Calculated properties

HSE06 run on Ga1 In1 La1 (space group No. 194), keeping the LaHgGa lattice finished: calculated band gap E_g = 0.00 eV
PET-OMat-S (machine-learned potential) run on CoRuAl (space group P3m1), on the lattice of CoAgAl finished: C44 = 46.05 GPa, Poisson's ratio ν_H in the Hill approximation = 0.276, longitudinal sound speed in the polycrystalline material = 4.897 km/s, S-wave velocity of the polycrystalline material = 2.723 km/s, θ_D from elastic constants = 367.6 K